DFT results

Compound  Space group  Case  Functional  Remark  Result
SrSi6N8  Imm2  -  r2SCAN  without LO-TO splitting  maximum zone-center phonon frequency (no LO-TO splitting) 1118 cm^-1
Na3Pd2O4  #63  -  r2SCAN with the gap of HSE06, with independent particles  -  imaginary refractive index k of the film at 193 nm 1.24; thin-film refractive index (n) at λ = 193 nm 1.96; film thickness required to reach an optical density of 3 at 193 nm 85 nm
rubidium hydrosulfide (RbSH)  #11  (110) surface  r2SCAN  -  surface formation energy 0.1 J/m2
SrGa2N2  R-3m  -  HSE06  -  calculated direct band gap 1.77 eV